Computed values

Calculations on the product complex for the gas-phase ligand-exchange reaction TaCl5 + GeH4 → TaHCl4 + GeH3Cl (singlet) with PBE0-D3(BJ)//ωB97X-D3(BJ) (remark: not checked against measurements) yield a ΔH(298 K) relative to separated reactants of 33.7 kJ mol⁻¹.
With r²SCAN-D4//ωB97X-D3(BJ), we obtain for the reactant complex of the gas-phase ligand exchange MoOCl3 + Al(N(CH3)2)3 → MoO(N(CH3)2)Cl2 + Al(N(CH3)2)2Cl (doublet) (remark: not checked against measurements) a ΔH(298 K) relative to separated reactants of -177.6 kJ mol⁻¹.
With r²SCAN-D4//ωB97X-D3(BJ), we obtain for the gas-phase complex formed between RuF5 and CH3CH(CH3)OH before protolysis releases HF and leaves Ru(CH3CH(CH3)O)F4 (quartet) (remark: not checked against measurements) a ΔH(298 K) relative to separated reactants of -175.3 kJ mol⁻¹.
With ωB97M-V//ωB97X-D3(BJ), we obtain for the reactant complex of the gas-phase protolysis MgCp2 + CH3OH → Mg(CH3O)Cp + CpH (singlet) (remark: not checked against measurements) a ΔH(298 K) relative to separated reactants of -37.1 kJ mol⁻¹.
With PBE0-D3(BJ)//ωB97X-D3(BJ), we obtain for the product complex for the gas-phase ligand-exchange reaction InHF2 + BH3 → InH2F + BH2F (singlet) (remark: not checked against measurements) a ΔH(298 K) relative to separated reactants of -205.5 kJ mol⁻¹.
With r²SCAN-D4//ωB97X-D3(BJ), we obtain for the reactant complex of the gas-phase ligand exchange Al(C2H5)2(CH3) + Al(CH3)3 → Al(C2H5)(CH3)2 + Al(C2H5)(CH3)2 (singlet) (remark: not checked against measurements) a ΔH(298 K) relative to separated reactants of -99.1 kJ mol⁻¹.
With r²SCAN-D4//ωB97X-D3(BJ), we obtain for the entrance complex for the Ta(CH3O)4(HCHO) + HCl abstraction channel of the gas-phase Cl + Ta(CH3O)5 reaction (doublet) (remark: not checked against measurements) a ΔH(298 K) relative to separated reactants of -115.4 kJ mol⁻¹.
Calculations on the reactant complex of the gas-phase ligand exchange TaHI4 + BH3 → TaH2I3 + BH2I (singlet) with PW6B95-D3(BJ)//ωB97X-D3(BJ) (remark: not checked against measurements) yield a ΔH(298 K) relative to separated reactants of -151.5 kJ mol⁻¹.
With r²SCAN-D4//ωB97X-D3(BJ), we obtain for the reactant complex of the gas-phase ligand exchange Mo(CH3)3Cl2 + Al(CH3)3 → Mo(CH3)4Cl + Al(CH3)2Cl (doublet) (remark: not checked against measurements) a ΔH(298 K) relative to separated reactants of -43.4 kJ mol⁻¹.
With PBE0-D3(BJ)//ωB97X-D3(BJ), we obtain for the product complex of the gas-phase ligand exchange AlHCl2 + AlH3 → AlH2Cl + AlH2Cl (singlet) (remark: not checked against measurements) a ΔH(298 K) relative to separated reactants of -134.2 kJ mol⁻¹.
Calculations on the entrance complex for the Ta(CH3O)4(HCHO) + OH abstraction channel of the gas-phase O + Ta(CH3O)5 reaction (triplet) with ωB97M-V//ωB97X-D3(BJ) (remark: not checked against measurements) yield a ΔH(298 K) relative to separated reactants of -61.5 kJ mol⁻¹.
With r²SCAN-D4//ωB97X-D3(BJ), we obtain for the product complex of the gas-phase protolysis Rh(MeCp)(chd) + HBr → Rh(chd)Br + MeCpH (singlet; MeCpH: 1-methylcyclopentadiene, chd: 1,3-cyclohexadiene) (remark: not checked against measurements) a ΔH(298 K) relative to separated reactants of -46.6 kJ mol⁻¹.
With PBE0-D3(BJ)//ωB97X-D3(BJ), we obtain for the reactant complex of the gas-phase ligand exchange Hf(CH3)I3 + Al(CH3)3 → Hf(CH3)2I2 + Al(CH3)2I (singlet) (remark: not checked against measurements) a ΔH(298 K) relative to separated reactants of -81.8 kJ mol⁻¹.
With PW6B95-D3(BJ)//ωB97X-D3(BJ), we obtain for the product complex of the gas-phase reaction CoCp2 + C6H5OH → Co(OC6H5)Cp + CpH (doublet; second reactant: a molecular model of a phenolic hydroxyl; surface modeled: an oxidised carbon mask, or a resist) (remark: not checked against measurements) a ΔH(298 K) relative to separated reactants of 40.5 kJ mol⁻¹.
With PBE0-D3(BJ)//ωB97X-D3(BJ), we obtain for the pre-reaction complex of the gas-phase ligand exchange RhCl(PF3)2 + SiH2I2 → RhI(PF3)2 + SiH2ClI (singlet) (remark: not checked against measurements) a ΔH(298 K) relative to separated reactants of -93.5 kJ mol⁻¹.
Calculations on the reactant complex of the gas-phase silylation ScCp2Cl + Si2H6 → Sc(SiH3)Cp2 + SiH3Cl (singlet) with r²SCAN-D4//ωB97X-D3(BJ) (remark: not checked against measurements) yield a ΔH(298 K) relative to separated reactants of -27.0 kJ mol⁻¹.
Calculations on the product complex for the gas-phase ligand-exchange reaction InCl3 + SiF4 → InCl2F + SiClF3 (singlet) with ωB97M-V//ωB97X-D3(BJ) (remark: not checked against measurements) yield a ΔH(298 K) relative to separated reactants of 74.8 kJ mol⁻¹.
Calculations on the gas-phase adduct of NbF5 with CH3CH2OH preceding protonolysis to Nb(CH3CH2O)F4 and HF (singlet) with PW6B95-D3(BJ)//ωB97X-D3(BJ) (remark: not checked against measurements) yield a ΔH(298 K) relative to separated reactants of -93.3 kJ mol⁻¹.
Calculations on the product complex of the gas-phase abstraction Si(CH3)3(N(CH3)2) + F → Si(CH3)3(N(CH2)(CH3)) + HF (doublet) with PBE0-D3(BJ)//ωB97X-D3(BJ) (remark: not checked against measurements) yield a ΔH(298 K) relative to separated reactants of -224.7 kJ mol⁻¹.
With PW6B95-D3(BJ)//ωB97X-D3(BJ), we obtain for the reactant complex of the gas-phase protolysis Rh(CH2CHCHCH2)Cp + CH3C(O)OH → Rh(CH2CHCHCH2)(CH3C(O)O) + CpH (singlet) (remark: not checked against measurements) a ΔH(298 K) relative to separated reactants of -31.6 kJ mol⁻¹.
Calculations on the product complex for the gas-phase ligand-exchange reaction NbF5 + GeH4 → NbHF4 + GeH3F (singlet) with r²SCAN-D4//ωB97X-D3(BJ) (remark: not checked against measurements) yield a ΔH(298 K) relative to separated reactants of 74.8 kJ mol⁻¹.
Calculations on the reactant complex of the gas-phase protolysis Nb((CH3)3CN)(N(CH3)2)3 + CH3CH(CH3)OH → Nb(CH3CH(CH3)O)((CH3)3CN)(N(CH3)2)2 + HN(CH3)2 (singlet) with PW6B95-D3(BJ)//ωB97X-D3(BJ) (remark: not checked against measurements) yield a ΔH(298 K) relative to separated reactants of -35.0 kJ mol⁻¹.
With r²SCAN-D4//ωB97X-D3(BJ), we obtain for an intermediate of the gas-phase ligand exchange Ni(acac)2 + SiH3N(CH3)2 → Ni(N(CH3)2)(acac) + SiH3OC(CH3)(CHC(CH3)(O)) (triplet, with both the old and the new bonds; acac: acetylacetonate) (remark: not checked against measurements; a ground state's spin is unsure) a ΔH(298 K) relative to separated reactants of -22.5 kJ mol⁻¹.
Calculations on the product complex of the gas-phase ligand exchange BH(CH3)2 + BH3 → BH2CH3 + BH2CH3 (singlet) with ωB97M-V//ωB97X-D3(BJ) (remark: not checked against measurements) yield a ΔH(298 K) relative to separated reactants of -131.8 kJ mol⁻¹.